DFT results

crystal  space group  system  theory  result
Sc<sub>2</sub>CoRu  #225  -  DFT (r2SCAN)  maximum magnetic moment on an individual atom 1.24 μB; magnetic polarization J 0.00 T; modulus of the electron spin polarization P(E<sub>F</sub>) 0.00 %; energy of the lowest non-ferromagnetic order relative to the ferromagnetic state -66 meV per magnetic atom
BaRu<sub>2</sub>Sb<sub>2</sub>  #139  -  DFT (r2SCAN)  incompressibility 63 GPa
BaAl3Si  P4/nmm  -  the RPA on formation and cohesion (on r²SCAN's orbitals)  energy of formation from the elements within the RPA -0.31 eV per atom; cohesive energy E<sub>coh</sub> from ACFDT-RPA 3.50 eV per atom
Zr<sub>4</sub>Mn<sub>3</sub>Fe<sub>3</sub>Si<sub>2</sub>  #187  (20-23) surface plane  DFT (r2SCAN)  surface energy σ 2.21 J/m^2